Calculated properties

BP (P63/mmc), -1.5% (0001) biaxial strain by r²SCAN => electron band mass 0.38 m_e [experimental value: unstrained BP (zincblende, F-43m): electron mass 0.67 m_e (300 K)]